DFT results

Task: estimate the r2SCAN molecular dynamics result for one impact of a neutral 25 eV Ne atom on bare (110) face of Mo (0° off normal, aimed 0.1 Å from the uppermost Mo, initial line of flight 0.10 Å from top Mo and 1.47 Å from Mo at depth 2.1 Å, T_sub = 0 K, depth w.r.t. the uppermost host atom (+ below, − above)) (remark: one trajectory, not a mean).
Answer: projectile kinetic energy at 28.7 fs 11.84 eV, projectile kinetic energy at 34.7 fs 12.18 eV and projectile kinetic energy at 40.8 fs 12.22 eV